Calculated properties

Compound & Symmetry & Case & Method & Remark & Result \\
\hline
Al$_{3}$Pd$_{2}$ & P-3m1 & free-standing [10-10] NW (diameter 1.03 nm), 38 atoms per unit cell, composition Al$_{22}$Pd$_{16}$, T = 300 K, transport along the wire axis & RPBE on rescaled r²SCAN geometries & not checked against measurements & Sharvin conductance 3.05 G₀; area-normalized ballistic conductance 0.278 ×10¹⁵ S/m²; ballistic conductance per unit area relative to bulk 0.496; ratio of electrical conductivity to that of the bulk for a common constant relaxation time 0.210 \\
Pt$_{2}$Si (diplatinum silicide) & I4/mmm & free-standing [110] NW (diameter 0.46 nm), 6 atoms per unit cell, composition Pt$_{4}$Si$_{2}$, T = 300 K, transport along the wire axis & r2SCAN & not checked against measurements; partly reconstructed from the ideal cut; another spin state competes & Sharvin conductance 2.08 G₀; area-normalized ballistic conductance 0.968 ×10¹⁵ S/m²; ballistic conductance per unit area relative to bulk 1.79; ratio of electrical conductivity to that of the bulk for a common constant relaxation time 2.03 \\
Al$_{3}$Ru$_{2}$ & I4/mmm & free-standing [100] NW (diameter 0.92 nm), 15 atoms per unit cell, composition Al$_{9}$Ru$_{6}$, T = 300 K, transport along the wire axis & PBEsol + non-self-consistent spin-orbit coupling on rescaled r²SCAN geometries & not checked against measurements & Sharvin conductance 6.22 G₀; area-normalized ballistic conductance 0.733 ×10¹⁵ S/m²; ballistic conductance per unit area relative to bulk 1.49; ratio of electrical conductivity to that of the bulk for a common constant relaxation time 1.12 \\
PtSi (platinum silicide) & Pnma & free-standing [100] NW (diameter 1.17 nm), 40 atoms per unit cell, composition Pt$_{20}$Si$_{20}$, T = 300 K, transport along the wire axis & PBEsol + non-self-consistent spin-orbit coupling on rescaled r²SCAN geometries & not checked against measurements; partly reconstructed from the ideal cut & G$_{ball}$ (ΔE$_{F}$ = -0.2 eV) 4.55 G₀; G$_{ball}$ (ΔE$_{F}$ = -0.1 eV) 3.77 G₀; G$_{ball}$ (ΔE$_{F}$ = +0.1 eV) 4.15 G₀; G$_{ball}$ (ΔE$_{F}$ = +0.2 eV) 3.96 G₀ \\
PdSi (palladium monosilicide) & Pnma & free-standing [010] NW (diameter 0.57 nm), 6 atoms per unit cell, composition Pd$_{3}$Si$_{3}$, T = 300 K, transport along the wire axis & RPBE on rescaled r²SCAN geometries & not checked against measurements & G$_{ball}$ (ΔE$_{F}$ = -0.2 eV) 2.39 G₀; G$_{ball}$ (ΔE$_{F}$ = -0.1 eV) 1.85 G₀; G$_{ball}$ (ΔE$_{F}$ = +0.1 eV) 2.54 G₀; G$_{ball}$ (ΔE$_{F}$ = +0.2 eV) 2.98 G₀ \\
Al$_{3}$Os$_{2}$ & I4/mmm & free-standing [100] NW (diameter 1.06 nm), 20 atoms per unit cell, composition Al$_{12}$Os$_{8}$, T = 300 K, transport along the wire axis & RPBE on rescaled r²SCAN geometries & not checked against measurements; functionals differ widely on its moments & Sharvin conductance 8.20 G₀; area-normalized ballistic conductance 0.705 ×10¹⁵ S/m²; ballistic conductance per unit area relative to bulk 1.31; ratio of electrical conductivity to that of the bulk for a common constant relaxation time 0.836; majority-spin ballistic conductance fraction G$_{maj}$/(G$_{maj}$ + G$_{min}$) 52 % \\
W$_{2}$N (ditungsten nitride) & I4$_{1}$/amd & free-standing [110] NW (diameter 0.55 nm), 12 atoms per unit cell, composition W$_{8}$N$_{4}$, T = 300 K, transport along the wire axis & PBEsol on rescaled r²SCAN geometries & not checked against measurements; partly reconstructed from the ideal cut; functionals differ widely on its moments; its moments gain little, and may vanish with more k-points; very sensitive to the Fermi level & G$_{ball}$ (ΔE$_{F}$ = -0.2 eV) 0.797 G₀; G$_{ball}$ (ΔE$_{F}$ = -0.1 eV) 0.879 G₀; G$_{ball}$ (ΔE$_{F}$ = +0.1 eV) 1.24 G₀; G$_{ball}$ (ΔE$_{F}$ = +0.2 eV) 0.713 G₀ \\
TiN (titanium nitride) & Fm-3m & free-standing [110] NW (diameter 1.84 nm), 84 atoms per unit cell, composition Ti$_{42}$N$_{42}$, T = 300 K, transport along the wire axis & RPBE on rescaled r²SCAN geometries & not checked against measurements; the k-mesh may miscount a channel & G$_{ball}$ (ΔE$_{F}$ = -0.2 eV) 12.2 G₀; G$_{ball}$ (ΔE$_{F}$ = -0.1 eV) 10.7 G₀; G$_{ball}$ (ΔE$_{F}$ = +0.1 eV) 13.3 G₀; G$_{ball}$ (ΔE$_{F}$ = +0.2 eV) 14.8 G₀ \\
HfN & Fm-3m & free-standing 0.62 nm diameter [100] nanowire, 12 atoms per repeat, as Hf6N6, 300 K, current along the wire & PBEsol on rescaled r²SCAN geometries & not checked against measurements & Sharvin conductance 5.01 G₀; area-normalized ballistic conductance 1.29 ×10¹⁵ S/m²; ballistic conductance per unit area relative to bulk 1.19; ratio of electrical conductivity to that of the bulk for a common constant relaxation time 0.835 \\
AlOs & Pm-3m & free-standing [100] NW (diameter 0.48 nm), 4 atoms per unit cell, composition Al$_{2}$Os$_{2}$, T = 300 K, transport along the wire axis & r2SCAN & not checked against measurements; a lower magnetic state may have been missed & Sharvin conductance 4.00 G₀; area-normalized ballistic conductance 1.73 ×10¹⁵ S/m²; ballistic conductance per unit area relative to bulk 1.37; ratio of electrical conductivity to that of the bulk for a common constant relaxation time 1.15 \\
PtAl$_{2}$ (platinum dialuminide) & Fm-3m & free-standing [110] NW (diameter 0.76 nm), 11 atoms per unit cell, composition Al$_{7}$Pt$_{4}$, T = 300 K, transport along the wire axis & RPBE on rescaled r²SCAN geometries & not checked against measurements; very sensitive to the Fermi level; run without spin, though it may be magnetic & Sharvin conductance 3.72 G₀; area-normalized ballistic conductance 0.623 ×10¹⁵ S/m²; ballistic conductance per unit area relative to bulk 0.720; ratio of electrical conductivity to that of the bulk for a common constant relaxation time 0.340 \\
OsSi (osmium monosilicide) & Pm-3m & free-standing [100] NW (diameter 0.94 nm), 16 atoms per unit cell, composition Os$_{8}$Si$_{8}$, T = 300 K, transport along the wire axis & PBEsol + non-self-consistent spin-orbit coupling on rescaled r²SCAN geometries & not checked against measurements; functionals differ widely on its moments; its moments gain little, and may vanish with more k-points & Sharvin conductance 7.48 G₀; area-normalized ballistic conductance 0.839 ×10¹⁵ S/m²; ballistic conductance per unit area relative to bulk 2.36; ratio of electrical conductivity to that of the bulk for a common constant relaxation time 0.879 \\
ZrSi$_{2}$ (zirconium disilicide) & Cmcm & free-standing [100] NW (diameter 0.42 nm), 3 atoms per unit cell, composition ZrSi$_{2}$, T = 300 K, transport along the wire axis & RPBE on rescaled r²SCAN geometries & not checked against measurements; another spin state competes & G$_{ball}$ (ΔE$_{F}$ = -0.2 eV) 1.75 G₀; G$_{ball}$ (ΔE$_{F}$ = -0.1 eV) 1.49 G₀; G$_{ball}$ (ΔE$_{F}$ = +0.1 eV) 1.82 G₀; G$_{ball}$ (ΔE$_{F}$ = +0.2 eV) 2.27 G₀ \\
AlCu$_{3}$ & Pmmn & free-standing [010] NW (diameter 0.49 nm), 8-atom periodic unit of composition Al$_{2}$Cu$_{6}$, a shorter than b, T = 300 K, axial transport & PBEsol on rescaled r²SCAN geometries & not checked against measurements; very sensitive to the Fermi level; run without spin, though it may be magnetic & G$_{ball}$ (ΔE$_{F}$ = -0.2 eV) 2.50 G₀; G$_{ball}$ (ΔE$_{F}$ = -0.1 eV) 2.97 G₀; G$_{ball}$ (ΔE$_{F}$ = +0.1 eV) 1.23 G₀; G$_{ball}$ (ΔE$_{F}$ = +0.2 eV) 1.99 G₀ \\
Ni (nickel) & Fm-3m & free-standing [110] NW (diameter 0.87 nm), periodic cell of 14 atoms, current parallel to the wire, at 300 K & RPBE on rescaled PBEsol geometries & not checked against measurements & G$_{ball}$ (ΔE$_{F}$ = -0.2 eV) 12.6 G₀; G$_{ball}$ (ΔE$_{F}$ = -0.1 eV) 11.6 G₀; G$_{ball}$ (ΔE$_{F}$ = +0.1 eV) 12.8 G₀; G$_{ball}$ (ΔE$_{F}$ = +0.2 eV) 11.2 G₀ \\
Al$_{3}$Cu$_{2}$ & P-3m1 & free-standing [10-10] NW (diameter 0.99 nm), 38 atoms per unit cell, composition Al$_{22}$Cu$_{16}$, T = 300 K, transport along the wire axis & r2SCAN & not checked against measurements; magnetic here, unlike the bulk, perhaps spuriously; another spin state competes & Sharvin conductance 3.70 G₀; area-normalized ballistic conductance 0.369 ×10¹⁵ S/m²; ballistic conductance per unit area relative to bulk 0.661; ratio of electrical conductivity to that of the bulk for a common constant relaxation time 0.273; majority-spin ballistic conductance fraction G$_{maj}$/(G$_{maj}$ + G$_{min}$) 56 % \\
Al$_{3}$Pt$_{2}$ & P-3m1 & free-standing [10-10] NW (diameter 0.75 nm), 20 atoms per unit cell, composition Al$_{12}$Pt$_{8}$, T = 300 K, transport along the wire axis & r2SCAN & not checked against measurements; partly reconstructed from the ideal cut; a lower structure may have been missed; gapped, so only thermal carriers conduct and the value is very unsure & Sharvin conductance 0.255 G₀; area-normalized ballistic conductance 0.0453 ×10¹⁵ S/m²; ballistic conductance per unit area relative to bulk 0.0939; ratio of electrical conductivity to that of the bulk for a common constant relaxation time 0.0156 \\
TaC (tantalum carbide) & Fm-3m & free-standing [100] NW (diameter 0.44 nm), 6 atoms per unit cell, composition Ta$_{3}$C$_{3}$, T = 300 K, transport along the wire axis & RPBE on rescaled r²SCAN geometries & not checked against measurements; very sensitive to the Fermi level & Sharvin conductance 1.18 G₀; area-normalized ballistic conductance 0.603 ×10¹⁵ S/m²; ballistic conductance per unit area relative to bulk 0.650; ratio of electrical conductivity to that of the bulk for a common constant relaxation time 0.500 \\
VSi$_{2}$ (vanadium disilicide) & P6$_{2}$22 & free-standing [0001] NW (diameter 0.61 nm), 15 atoms per unit cell, composition V$_{5}$Si$_{10}$, T = 300 K, transport along the wire axis & r2SCAN & not checked against measurements; partly reconstructed from the ideal cut; magnetic here, unlike the bulk, perhaps spuriously; functionals differ widely on its moments; its moments gain little, and may vanish with more k-points & G$_{ball}$ (ΔE$_{F}$ = -0.2 eV) 1.28 G₀; G$_{ball}$ (ΔE$_{F}$ = -0.1 eV) 1.80 G₀; G$_{ball}$ (ΔE$_{F}$ = +0.1 eV) 1.65 G₀; G$_{ball}$ (ΔE$_{F}$ = +0.2 eV) 1.73 G₀ \\
Al$_{3}$Hf & I4/mmm & free-standing [110] NW (diameter 0.79 nm), D0₂₂ structure, 16 atoms per repeat, Al$_{12}$Hf$_{4}$, 300 K, current along the wire axis & r2SCAN & not checked against measurements; magnetic here, unlike the bulk, perhaps spuriously; another spin state competes; very sensitive to the Fermi level & Sharvin conductance 1.66 G₀; area-normalized ballistic conductance 0.263 ×10¹⁵ S/m²; ballistic conductance per unit area relative to bulk 0.565; ratio of electrical conductivity to that of the bulk for a common constant relaxation time 0.288; majority-spin ballistic conductance fraction G$_{maj}$/(G$_{maj}$ + G$_{min}$) 34 % \\
WC (tungsten carbide) & P-6m2 & free-standing [0001] NW (diameter 1.59 nm), 54 atoms per unit cell, composition W$_{27}$C$_{27}$, T = 300 K, transport along the wire axis & r2SCAN & not checked against measurements; magnetic here, unlike the bulk, perhaps spuriously; functionals differ widely on its moments & G$_{ball}$ (ΔE$_{F}$ = -0.2 eV) 14.4 G₀; G$_{ball}$ (ΔE$_{F}$ = -0.1 eV) 12.1 G₀; G$_{ball}$ (ΔE$_{F}$ = +0.1 eV) 12.7 G₀; G$_{ball}$ (ΔE$_{F}$ = +0.2 eV) 16.0 G₀ \\
Ta$_{2}$N (ditantalum nitride) & P-3m1 & free-standing [10-10] NW (diameter 0.62 nm), 12 atoms per unit cell, composition Ta$_{8}$N$_{4}$, T = 300 K, transport along the wire axis & RPBE on rescaled r²SCAN geometries & not checked against measurements; very sensitive to the Fermi level & G$_{ball}$ (ΔE$_{F}$ = -0.2 eV) 1.79 G₀; G$_{ball}$ (ΔE$_{F}$ = -0.1 eV) 1.80 G₀; G$_{ball}$ (ΔE$_{F}$ = +0.1 eV) 3.04 G₀; G$_{ball}$ (ΔE$_{F}$ = +0.2 eV) 3.97 G₀ \\
Ti (titanium) & P6$_{3}$/mmc & free-standing [2-1-10] NW (diameter 0.87 nm), periodic cell of 10 atoms, current parallel to the wire, at 300 K & RPBE on rescaled r²SCAN geometries & not checked against measurements; functionals differ widely on its moments & G$_{ball}$ (ΔE$_{F}$ = -0.2 eV) 5.57 G₀; G$_{ball}$ (ΔE$_{F}$ = -0.1 eV) 6.29 G₀; G$_{ball}$ (ΔE$_{F}$ = +0.1 eV) 5.60 G₀; G$_{ball}$ (ΔE$_{F}$ = +0.2 eV) 5.31 G₀ \\
Ta2Si & I4/mcm & free-standing 0.48 nm diameter [110] nanowire, 10 atoms per repeat, as Ta6Si4, 300 K, current along the wire & RPBE on rescaled r²SCAN geometries & not checked against measurements & Sharvin conductance 1.73 G₀; area-normalized ballistic conductance 0.715 ×10¹⁵ S/m²; ballistic conductance per unit area relative to bulk 1.80; ratio of electrical conductivity to that of the bulk for a common constant relaxation time 2.76; majority-spin ballistic conductance fraction G$_{maj}$/(G$_{maj}$ + G$_{min}$) 58 % \\
Ir (iridium) & Fm-3m & free-standing [100] NW (diameter 2.04 nm), periodic cell of 88 atoms, current parallel to the wire, at 300 K & r2SCAN & not checked against measurements & G$_{ball}$ (ΔE$_{F}$ = -0.2 eV) 35.1 G₀; G$_{ball}$ (ΔE$_{F}$ = -0.1 eV) 34.7 G₀; G$_{ball}$ (ΔE$_{F}$ = +0.1 eV) 31.1 G₀; G$_{ball}$ (ΔE$_{F}$ = +0.2 eV) 37.7 G₀ \\